First-principles data

Task: estimate the PBEsol on r2SCAN+rVV10 geometries result for a free-standing (0001) film of 4 cation layers cut from wurtzite (P63mc) AlN (2×2 cell, with 3 × (OH⁻ added on the positive face and H⁺ added on the negative face) per 33 Å² cell) (remark: not checked against measurements; sensitive to the arrangement of H).
Answer: vacuum level at the polarization's positive face minus that at its negative face 1.17 eV